First-principles data

compound; symmetry; system; method; result
hexagonal Be1 Na1 Sb1; P63/mmc; ε_biax = -1.6% in the (0001) plane; r2SCAN meta-GGA; lowest Γ-point phonon frequency excluding acoustic modes (imaginary reported as negative) 50.27 cm⁻¹
Ni2CoSn; Fm-3m; -; PET-OMat-S (machine-learned potential); lowest Γ-point phonon frequency excluding acoustic modes (imaginary reported as negative) 132.7 cm⁻¹
tetragonal ordered NaCl0.75Br0.25; I4/mmm; -; DFT (PBE); "lowest Γ-point phonon frequency excluding acoustic modes (imaginary reported as negative) 71.24 cm⁻¹; orientationally averaged electronic relative permittivity εr,∞ 2.571; n∞ (orientational average) 1.603; birefringence n∥ − n⊥ relative to the optic axis 0.000"
orthorhombic Al1 As1 In1 Sb1; Pmm2; -; DFT (PBEsol); lowest Γ-point phonon frequency excluding acoustic modes (imaginary reported as negative) 53.73 cm⁻¹